A surface O atom (bonded to Si, and to Al of the adsorbate; accepting an H bond from O; 0.2 Å below the adsorbate-free surface's top heavy atom) beside the adsorbed product of the step O-AlMe2* + O3 → O-AlMe(CH2-OOOH)* (earlier: AlMe3 monomer binds at O-H and loses Me as CH4) on hydroxylated α-cristobalite SiO₂(101) (single silanols, 4.9 OH/nm²) (coverage 0.61 × 10¹⁴ cm⁻²) was studied in r2SCAN on r2SCAN+rVV10 geometries (remark: the product may have lower forms), where its ground-state Bader charge of O equals -1.63 e and its atoms-in-molecules (AIM) charge on O with the core vacancy present and its charge counted equals -0.91 e.